Q: What does PBEsol + Landauer transport give for Ta at the (10-13)[1-210] symmetric tilt grain boundary in hcp Ru (substituting for Ru, 4.5 solute atoms per nm²) (remark: the same calculation in r2SCAN missed its lab check on pure metals' clean boundaries; may not be converged)?
A: The Δγ<sub>GB</sub> (specific resistance change from the clean GB) is 0.172 fΩ m², the Sharvin-corrected specific resistance is 0.493 fΩ m², the electron reflection coefficient R (mean) is 46.3 % and the Landauer G/A is 0.9392 ×10¹⁵ S/m².

Q: What does r2SCAN + Landauer transport give for Si impurity at the fcc Cu Σ9 (221)[1-10] symmetric tilt GB (substituting for Cu, 2.61 solute atoms per nm²) (remark: this method missed its lab check on pure metals' clean boundaries; may not be converged)?
A: The Δγ<sub>GB</sub> (specific resistance change from the clean GB) is 0.042 fΩ m², the Sharvin-corrected specific resistance is 0.292 fΩ m², the electron reflection coefficient R (mean) is 24.9 % and the Landauer G/A is 0.8550 ×10¹⁵ S/m².

Task: estimate the r2SCAN + Landauer transport result for H at the 52.2° Σ75 (3 -4 0)/(2 -11 10) asymmetric GB in bcc Mo (lowest arrangement found, 2.69 solute atoms per nm²) (remark: this method missed its lab check on pure metals' clean boundaries).
Answer: Δγ<sub>GB</sub> (specific resistance change from the clean GB) 0.025 fΩ m², Sharvin-corrected specific resistance 0.969 fΩ m², mean electron reflection probability for incidence from the (3 -4 0) grain 53.7 %, mean electron reflection probability for incidence from the (2 -11 10) grain 52.9 % and Landauer G/A 0.5500 ×10¹⁵ S/m²

Q: What does LAK + Landauer transport give for NiAl (CsCl structure) Σ3 (111)[1-10] STGB containing S substituted for Al (3.52 solute atoms per nm²) (remark: the same calculation in r2SCAN missed its lab check on pure metals' clean boundaries; may not be converged)?
A: The Δγ<sub>GB</sub> (specific resistance change from the clean GB) is 0.464 fΩ m², the Sharvin-corrected specific resistance is 1.18 fΩ m², the electron reflection coefficient R (mean) is 56.0 % and the Landauer G/A is 0.4741 ×10¹⁵ S/m².

Q: What does LAK + Landauer transport give for silicon at a Σ5 coincidence-site-lattice symmetric tilt boundary in fcc Ir, (210) plane and [001] tilt axis (substituting for Ir, 1.21 solute atoms per nm²) (remark: the same calculation in r2SCAN missed its lab check on pure metals' clean boundaries; may not be converged)?
A: The Δγ<sub>GB</sub> (specific resistance change from the clean GB) is 0.117 fΩ m², the Sharvin-corrected specific resistance is 0.602 fΩ m², the electron reflection coefficient R (mean) is 54.9 % and the Landauer G/A is 0.9111 ×10¹⁵ S/m².

Q: What does PBEsol + Landauer transport give for a CsCl-type RuAl bicrystal misoriented by 35.4° with Ru-for-Al substitution at its asymmetric Σ27 (1 -4 1)/(-11 -4 5) boundary (lowest arrangement found, 1.77 antisite atoms per nm²) (remark: the same calculation in r2SCAN missed its lab check on pure metals' clean boundaries; includes any change in the boundary's own structure; without spin, though a magnetic state lies lower)?
A: The Δγ<sub>GB</sub> (specific resistance change from the clean GB) is 0.19 fΩ m².

Q: What does r2SCAN + Landauer transport give for Cl substituting for Si at the (113) twin boundary in C54 TiSi<sub>2</sub> (2.79 solute atoms per nm², with a the shortest axis and c the longest) (remark: this method missed its lab check on pure metals' clean boundaries; may not be converged)?
A: The Δγ<sub>GB</sub> (specific resistance change from the clean GB) is 0.76 fΩ m², the Sharvin-corrected specific resistance is 2.43 fΩ m², the electron reflection coefficient R (mean) is 59.3 % and the Landauer G/A is 0.2443 ×10¹⁵ S/m².

Task: estimate the r2SCAN + Landauer transport result for P at the Σ3 (112)[1-10] symmetric tilt grain boundary in fcc Rh (interstitial, 2.83 solute atoms per nm²) (remark: this method missed its lab check on pure metals' clean boundaries; may not be converged).
Answer: Δγ<sub>GB</sub> (specific resistance change from the clean GB) -0.013 fΩ m², Sharvin-corrected specific resistance 0.354 fΩ m², electron reflection coefficient R (mean) 45.0 % and Landauer G/A 1.271 ×10¹⁵ S/m²

Q: What does r2SCAN + Landauer transport give for Cl at the asymmetric 31° grain boundary (-5 -3 4)/(-3 2 1) in θ-CuAl2 (lowest arrangement found, 3.63 solute atoms per nm²) (remark: this method missed its lab check on pure metals' clean boundaries; the solute changed the boundary's structure)?
A: The Δγ<sub>GB</sub> (specific resistance change from the clean GB) is 0.631 fΩ m², the Sharvin-corrected specific resistance is 1.63 fΩ m², the mean electron reflection probability for incidence from the (-5 -3 4) grain is 61.3 %, the mean electron reflection probability for incidence from the (-3 2 1) grain is 60.1 % and the Landauer G/A is 0.3723 ×10¹⁵ S/m².

Task: estimate the r2SCAN + Landauer transport result for interstitial H at the (110) twin boundary in MnP-type NiSi (1.47 solute atoms per nm²) (remark: this method missed its lab check on pure metals' clean boundaries).
Answer: Δγ<sub>GB</sub> (specific resistance change from the clean GB) 0.010 fΩ m², Sharvin-corrected specific resistance 1.18 fΩ m², electron reflection coefficient R (mean) 41.6 % and Landauer G/A 0.3536 ×10¹⁵ S/m²

Task: estimate the LAK + Landauer transport result for Cu substituting for Al at the Σ3 (112)[1-10] symmetric tilt grain boundary in L12 Al3Sc (1.22 solute atoms per nm²) (remark: the same calculation in r2SCAN missed its lab check on pure metals' clean boundaries; the solute hardly binds there; the solute's site lies off the boundary plane; may not be converged).
Answer: Δγ<sub>GB</sub> (specific resistance change from the clean GB) 0.21 fΩ m², Sharvin-corrected specific resistance 1.98 fΩ m², electron reflection coefficient R (mean) 52.7 % and Landauer G/A 0.2653 ×10¹⁵ S/m²

Task: estimate the r2SCAN + Landauer transport result for Si substituting for Mo at the asymmetric 60° grain boundary (-9 3 4)/(-5 -1 20) in C11b MoSi2 (lowest arrangement found, 1.66 antisite atoms per nm²) (remark: this method missed its lab check on pure metals' clean boundaries; includes any change in the boundary's own structure; sensitive to the cell, as the crystal has few channels).
Answer: Δγ<sub>GB</sub> (specific resistance change from the clean GB) 56.0 fΩ m²